Calculated properties

trigonal CuSn$_{2}$Sb$_{3}$ (space group P3m1) | r2SCAN+rVV10 | heat of formation 0.09 eV/atom